| Compound | Space group | Method | Result |
|---|---|---|---|
| La₂NSe | R3m, rhombohedral | DFT (r2SCAN) | resistivity–mean free path product along the worst axis 94.1 ×10⁻¹⁶ Ω m²; spin polarization of the current -3 % |
| Ba₃Ag₃In₂ | Cmcm, orthorhombic | DFT (r2SCAN) | resistivity–mean free path product along the worst axis 37.8 ×10⁻¹⁶ Ω m² |